Calculated properties

## MgZr5Ru6(01-13) surface [P-3m1]
r²SCAN results
E_surf: 2.49 J/m^2

## Nb4Ru(111) surface [C2/m]
r²SCAN results
E_surf: 2.40 J/m^2

## L12 TiPd3(110) surface [Pm-3m]
r²SCAN results
E_surf: 2.07 J/m^2

## ZrMnIr(103) surface [Imma]
r²SCAN results
E_surf: 2.25 J/m^2

## In4S [I4/m], (321) surface
r²SCAN+rVV10 results
E_surf: 0.43 J/m^2

## Zn5Se4S(10-11) surface [P3m1]
r²SCAN+rVV10 results
E_surf: 0.62 J/m^2

## Ca3CdTe4(110) surface [P-43m]
r²SCAN+rVV10 results
E_surf: 0.43 J/m^2

## Nb3Te2(001) surface [I4/mmm]
r²SCAN results
E_surf: 0.07 J/m^2

## Sc2MnH6(331) surface [Fm-3m]
r²SCAN results
E_surf: 1.10 J/m^2

## TiFeCoAl [F-43m], (110) surface, no spin
r²SCAN results
E_surf: 2.98 J/m^2

## Sr2CaMoO6(10-1) surface [P21/c]
r²SCAN results
E_surf: 1.07 J/m^2

## Bi24Sb2O41(011) surface [P222]
r²SCAN results
E_surf: 0.60 J/m^2